Simulation summary

Compound & Space group & System & Method & Remark & Energy relative to the R3 order [meV/atom] \\
\hline
ordered Ga$_{0.5}$Al$_{1.5}$O$_{3}$ & R32, No. 155 & - & revPBE+D3(BJ) & doubtful: it includes the strain energy of another functional's geometry & 10.14 \\
ordered In$_{0.5}$Ga$_{1.5}$O$_{3}$ & R$\bar{3}$, No. 148 & R$\bar{3}$-ordered, unlike-pair fraction 12% & GFN1-xTB (tight binding) & - & 22.63 \\